When NiTeO₃ [Pnma, no. 62] is calculated with the RPA on the spins' coupling (on r2SCAN+U's orbitals), the FM stabilisation energy in the random-phase approximation (RPA) is -23 meV per magnetic atom.
When Cu2ZnSiTeSe3 [Cm] is calculated with hybrid DFT (HSE06), the theoretical smallest valence-to-conduction band separation at the same k-point is 1.35 eV and the theoretical SOC-corrected band gap is 1.27 eV.
When VO₂(M1) is calculated with DFT (HSE06), the HSE06 starting-point band gap for G0W0 is 2.00 eV.
We ran DFT (r2SCAN) on Sc₂IrO₆ [P4₂/mnm, no. 136] and found that its maximum local magnetic moment is 1.10 μB, its net magnetization is 0.00 T and its energy gain of the FM state over the most stable alternative spin configuration is -67 meV per magnetic atom.
We ran DFT (r2SCAN) on YFe₄Al₈ [I4/mmm, no. 139] and found that its maximum local magnetic moment is 2.01 μB, its net magnetization is 0.43 T, its unsigned degree of spin polarisation at EF is 44.6 % and its energy gain of the FM state over the most stable alternative spin configuration is 5 meV per magnetic atom.
We ran r2SCAN, harmonic on HfZrSb [I4/mmm, no. 139] and found that its softest optical mode frequency at the Γ point (r2SCAN, negative for an unstable mode) is 78 cm^-1, its frequency of the top phonon branch at Γ at the r2SCAN level, ignoring LO-TO splitting is 208 cm^-1, its ω_min at cell-doubling q-points (r2SCAN, negative if imaginary) is -18 cm^-1, its most negative vibrational frequency with the r2SCAN meta-GGA (0 if all frequencies are real) is -18 cm^-1 and its r²SCAN maximum phonon frequency ω_max is 212 cm^-1.
When Sr₃OTe₂ [Pnma, no. 62] is calculated with DFT (r2SCAN), the incompressibility is 37 GPa.
When Sr₄SbAsO [I4mm, no. 107] is calculated with r2SCAN+rVV10, the density is 4.62 g cm⁻³, the energy above the lowest-energy combination of other phases is -1 meV/atom and the E_coh per atom is 4.22 eV atom⁻¹.